DFT results

Crystal & System & Theory & Longest C-C bond length in the adsorbate [Å] & Longest Co–O bond in the adsorbed species [Å] & Longest C–O bond in the adsorbed species [Å] \\
\hline
Co(CH3C(O)CC(CH3)O)(acac) adsorbed on Co/Si-terminated CoSi2(110) & acac: acetylacetonate & rev-vdW-DF2 & 1.54 & 2.14 & 1.44 \\